amorphous Ca45Ni22Zr20B13 by r2SCAN (remark: a learned potential made the glass; the density missed its lab check) => E-modulus 27.620 GPa, mean coordination by solid-angle shells 11.483, mean bond length by solid-angle shells 3.217 Å
Zr73Al27 amorphous alloy by r2SCAN (remark: a learned potential made the glass) => E-modulus 83.295 GPa
Co84Hf16 amorphous alloy by r2SCAN (remark: a learned potential made the glass; the density missed its lab check) => E-modulus 142.118 GPa, mean coordination by solid-angle shells 12.545, mean bond length by solid-angle shells 2.608 Å
a-B61N16H23 (mass density 2.078 g cm⁻³) by r2SCAN+rVV10 (remark: a learned potential made the glass) => E-modulus 215.519 GPa, mean number of nearest neighbours 4.945, average distance between bonded atoms 1.700 Å, per-atom formation energy -0.240 eV atom⁻¹